| compound | method | remark | energy of the substitutional W above the most stable state of W there [eV] | energy of the pair of substitutional W and a vacancy on Ru sites above the most stable state of W there [eV] |
|---|---|---|---|---|
| tungsten diffusion in the Ru lattice | r²SCAN | this method missed its lab check | 0.00 | 2.81 |